{"compound": "Au3Ag5V2", "space_group": "Amm2", "method": "r2SCAN", "calculated band gap [eV]": 0.00}
{"compound": "Ca2TeCl2", "space_group": "P-3m1", "method": "TASK", "CBM effective mass [m₀]": 0.60}